Computed values

When Bi substituting for Te (site 1 of 3) in In4SSe2Te3 (Cm) (1 in 9) is calculated with SOGGA (remark: doubtful: it includes the strain energy of another functional's geometry), the substitution energy E_sub is 0.72 eV.

When an As_Si center (8-fold site) in hexagonal Nb₅Si₄ (P6₃/mcm) (substitution level 1/16) is calculated with r2SCAN+SOC, the substitution energy E_sub is 0.55 eV.

When a Mo_W center (next to 4 Ta and 4 W) in rhombohedral Ta₂W₅ (R-3m) (substitution level 1/20) is calculated with PET-OMat-S (machine-learned potential), the substitution energy E_sub is -0.11 eV.

When an Al_Ga center (12-fold site) in trigonal Zr₃IrGa₅ (P31m) (substitution level 1/15) is calculated with HSE06, the substitution energy E_sub is -0.30 eV.

When a Sr_Y center in monoclinic YScIn₂N₄ (P2₁/m) (substitution level 1/4) is calculated with r2SCAN, the substitution energy E_sub is 3.80 eV.

When a Zn_Ga center (14-fold site) in cubic ScRuGa₃ (Pm-3m) (substitution level 1/18) is calculated with r2SCAN+D3(BJ)-ATM (remark: doubtful), the substitution energy E_sub is 0.24 eV.

When a Mn_Ti center (site 2 of 2) in hexagonal Ti₂Ir₃Rh₃ (P-6m2) (substitution level 1/6) is calculated with HSE06 (remark: doubtful), the substitution energy E_sub is 2.24 eV.

We ran r2SCAN+SOC on Ta substituting for Y (15-fold site) in Y5Si3 (P63/mcm) (1 in 20) (remark: doubtful: it includes the strain energy of another functional's geometry) and found that its substitution energy E_sub is 2.12 eV.

When a Hf_Zr center in monoclinic ZrTi₂NiSi₄ (Pm) (substitution level 1/4) is calculated with PET-OMat-S (machine-learned potential), the substitution energy E_sub is 0.21 eV.

We ran MACE-MPA-0 (machine-learned potential) on a Hg_In center in tetragonal In₄Ga₃AlSe₈ (P-42m) (substitution level 1/8) and found that its substitution energy E_sub is 0.32 eV.

When a C_N center (site 4 of 4) in tetragonal Ti₅Ta₃N₄ (P4mm) (substitution level 1/16) is calculated with SevenNet-l3i5 (machine-learned potential), the substitution energy E_sub is 0.17 eV.

When a Hf_Sr center in tetragonal SrCa₂Cu₂ (P4/mbm) (substitution level 1/6) is calculated with HSE06 (remark: doubtful: it includes the strain energy of another functional's geometry), the substitution energy E_sub is 1.10 eV.

When vanadium on the calcium site in orthorhombic Ca₂SnO₄ (Pbam) (substitution level 1/8) is calculated with LDA, the substitution energy E_sub is 3.78 eV.

When Sn substituting for In (next to 11 Ag and 1 In) in Ag13In3 (Amm2) (1 in 6) is calculated with PET-OMat-S (machine-learned potential), the substitution energy E_sub is 0.23 eV.

We ran LDA on S substituting for N (site 2 of 2) in Ta2WCN2 (P1) (1 in 12) (remark: doubtful: it includes the strain energy of another functional's geometry) and found that its substitution energy E_sub is 3.93 eV.

When Fe substituting for In (site 1 of 3) in In3BAs2Sb2 (P1) (1 in 12) is calculated with SevenNet-l3i5 (machine-learned potential), the substitution energy E_sub is 1.10 eV.

We ran r2SCAN on an Ag_Zn center (site 3 of 3) in orthorhombic Ti₂Zn₅Sn (Pbam) (substitution level 1/20) and found that its substitution energy E_sub is 0.62 eV.

We ran r2SCAN on a Ga_Si center in tetragonal PtPdSi (P4/nmm) (substitution level 1/8) and found that its substitution energy E_sub is -0.15 eV.

We ran HSE06 on vanadium on the tantalum site in rhombohedral TaNb₃W₃Mo (R3m) (substitution level 1/4) and found that its substitution energy E_sub is 0.17 eV.

When a Sr_La center in tetragonal LaPdGa₅ (P4/mmm) (substitution level 1/4) is calculated with r2SCAN+SOC (remark: doubtful: it includes the strain energy of another functional's geometry), the substitution energy E_sub is 1.13 eV.

When an In_Hg center in monoclinic Cu₂HgGeSe₂Te₂ (C2) (substitution level 1/4) is calculated with r2SCAN, the substitution energy E_sub is -0.21 eV.

When an Al_Ag center (site 2 of 2) in orthorhombic Ag₃PSe₄ (Pmn2₁) (substitution level 1/12) is calculated with PBEsol, the substitution energy E_sub is -0.47 eV.

We ran PET-MAD-S 1.6 (machine-learned potential) on a Pt_Ag center (14-fold site) in monoclinic LaAg₈Cu₄ (C2/m) (substitution level 1/16) and found that its substitution energy E_sub is -0.67 eV.

We ran PBEsol on Sn substituting for Si (site 4 of 5) in Ge2Si5C (Cm) (1 in 30) and found that its substitution energy E_sub is 0.17 eV.

We ran PBEsol on a Sn_Sb center in hexagonal Sc₄C₂SbP (P-6m2) (substitution level 1/4) (remark: doubtful) and found that its substitution energy E_sub is 0.19 eV.

When Cd substituting for Ga (site 2 of 2) in InGaSe2 (Pmm2) (1 in 8) is calculated with r2SCAN+rVV10 (remark: doubtful: it includes the strain energy of another functional's geometry), the substitution energy E_sub is 0.94 eV.

We ran vdW-DF-C09 on a Sb_Te center in orthorhombic Y₂Se₂Te (Immm) (substitution level 1/7) (remark: doubtful: it includes the strain energy of another functional's geometry) and found that its substitution energy E_sub is 1.92 eV.

When a W_Al center in cubic TaCo₂Al (Fm-3m) (substitution level 1/8) is calculated with LDA (remark: doubtful: it includes the strain energy of another functional's geometry), the substitution energy E_sub is 2.81 eV.

When a Pb_Al center (site 1 of 2) in monoclinic CaAl₂O₄ (P2₁/m) (substitution level 1/8) is calculated with revTPSS (remark: doubtful: it includes the strain energy of another functional's geometry), the substitution energy E_sub is 7.68 eV.

When a S_O center (next to 1 Ti) in monoclinic K₂Ti₂O₅ (C2/m) (substitution level 1/20) is calculated with BEEF-vdW (remark: doubtful: it includes the strain energy of another functional's geometry), the substitution energy E_sub is 2.51 eV.

When a Ti_Nb center in tetragonal Hf₂NbSb (P4/mmm) (substitution level 1/8) is calculated with HSE06, the substitution energy E_sub is 0.18 eV.

When La substituting for Hf (15-fold site) in Hf5Si3 (P-31m) (1 in 30) is calculated with MACE-MPA-0 (machine-learned potential), the substitution energy E_sub is 1.39 eV.